Simulation summary

When Tl2BaTe2 [R-3m] is calculated with r2SCAN+rVV10, the 11 component of the elastic stiffness tensor in Voigt notation is 48.2 GPa, the 12 component of the elastic stiffness tensor in Voigt notation is 15.0 GPa, the 13 component of the elastic stiffness tensor in Voigt notation is 19.8 GPa, the 33 component of the elastic stiffness tensor in Voigt notation is 28.4 GPa, the 44 component of the elastic stiffness tensor in Voigt notation is 23.6 GPa and the 14 component of the elastic stiffness tensor in Voigt notation is -12.2 GPa.